First-principles data

DFT-HSE06 run on lead zinc oxide Pb2ZnO3 (Immm) finished: theoretical smallest direct gap = 1.547 eV
HISS+SOC run on indium gallium aluminum nitride InGa6AlN8 (P-42m) finished: theoretical smallest direct gap = 3.576 eV
r2SCAN+SOC run on SiGe (R3m) finished: theoretical smallest direct gap = 1.036 eV
PBE0 run on CuSi2P3 (Imm2), at 9 GPa finished: theoretical smallest direct gap = 0.842 eV
GLLB-SC run on gold silver chloride AuAgCl6 (P312), +2.25% shear deformation between [0001] and [1-100] finished: theoretical smallest direct gap = 0.602 eV
DFT-HSE06 run on InAl3P2As2 (R3m), (0001) in-plane biaxial strain of +1% finished: theoretical smallest direct gap = 2.401 eV, energy relative to the unstrained cell = 2.398 meV/atom, mean in-plane stress, positive in tension = 1.650 GPa
DFT-HSE06 run on BeZnSi2Bi4 (I-4) finished: theoretical smallest direct gap = 0.165 eV
DFT-HSE06 run on SnGe3Si6 (R3m), (0001) in-plane biaxial strain of -1.2% finished: theoretical smallest direct gap = 0.964 eV, energy relative to the unstrained cell = 4.013 meV/atom, mean in-plane stress, positive in tension = -2.455 GPa
DD-r2SCANH run on Cs2PoBrCl5 (I4mm) finished: theoretical smallest direct gap = 5.444 eV
DFT-HSE06 run on intermetallic LiScAuAl (F-43m) finished: theoretical smallest direct gap = 1.496 eV
DFT-HSE06 run on CuAl2Se3Br (Cm) finished: theoretical smallest direct gap = 2.471 eV
HISS run on Cs2KRbAu4Se4 (Imm2), under uniaxial strain of +2% in the [100] direction, other dimensions fixed finished: theoretical smallest direct gap = 3.164 eV